Simulation summary

crystal; space group; case; functional; result
InBi2; P6/mmm, hexagonal; uniaxial strain ε = +0.8% along [1-100]; LDA; density of states within about 0.2 eV of the Fermi level 0.517 states/eV per atom
Lu3AlO; Pm-3m, cubic; -; GGA-PBEsol; "density of states within about 0.2 eV of the Fermi level 0.600 states/eV per atom; shear modulus (Hill average) 57.10 GPa; Young's modulus (Hill average) 143.6 GPa; elastic constant C11 182.7 GPa; elastic constant C12 56.64 GPa; elastic constant C44 53.45 GPa"